* Pd<sub>2</sub>YbGe<sub>2</sub> (I4/mmm): DFT (r2SCAN) minimum over directions of the r2SCAN phonon-limited resistivity ρ at 300 K 21.35 μΩ cm
* NiLiSb (F-43m): DFT (r2SCAN) minimum over directions of the r2SCAN phonon-limited resistivity ρ at 300 K 8.71 μΩ cm, r2SCAN electrical resistivity anisotropy ratio (max/min) 1, phonon-limited resistivity at 77 K from the Ziman formula (r2SCAN) 1.37 μΩ cm, temperature coefficient of the phonon-limited resistivity at 300 K in r2SCAN 0.368 % per K, Drude momentum relaxation time at T = 300 K calculated with r²SCAN 12.2 fs, plasma energy ħω_p (r2SCAN) 6.80 eV